- α-quartz SiO2 [P3221], Al on Si's site next to Al on Si's site, charge -1, spin 1/2, about C1 symmetry, nucleus: O with 1 Si at 1.58 Å and 1 Al at 1.70 Å, 2.73 Å from the atom with the most spin: DD-PBE0 on HSE06 geometries isotropic ¹⁷O hyperfine coupling a -3.94 MHz, axial ¹⁷O hyperfine coupling b (A∥ = a + 2b) -5.68 MHz, quadrupole coupling eQVzz/h of ¹⁷O -3.81 MHz, net spin on the atom (in its Voronoi cell) 0.028 electrons